DFT results

According to r2SCAN ΔSCF on r2SCAN+rVV10 geometries, a Si atom (in a molecule with no bond to the surface; bonded to O and 3 C) of intact adsorbed SiMe3(OEt) on silanol-terminated SiO$_{2}$ (α-cristobalite, (101) face) with 4.9 single ≡Si–OH sites per nm² (surface coverage 0.61 nm⁻²) (remark: not checked against measurements) has a core-level Si 2p3/2 binding-energy shift (relative to Si bonded to O and 3 C in gaseous SiMe3(OEt)) of 0.17 eV, an initial-state part of the Si 2p3/2 shift (relative to Si bonded to O and 3 C in gaseous SiMe3(OEt)) of 0.77 eV and a final-state (screening) part of the Si 2p3/2 shift (relative to Si bonded to O and 3 C in gaseous SiMe3(OEt)) of -0.60 eV.

According to PBEsol ΔSCF on r2SCAN+rVV10 geometries, a Si atom (in SiH; bonded to H, and to O and 3 Ir of the surface; one of 2 alike) of reacted Si2H6 (split into HOSi (with O from the slab, on Ir), 4 × H (on Ir) and SiH (on Ir and O)) on Ir(111)-(2×2) with 0.25 ML of O in fcc sites (surface coverage 0.98 nm⁻²) (remark: not checked against measurements; other products may be lower) has an E$_{B}$(Si 2p3/2) + Φ(adsorbate-free surface) − E$_{B}$(Si 2p3/2, Si bonded to 3 H and Si in Si$_{2}$H$_{6}$ gas) of -0.29 eV.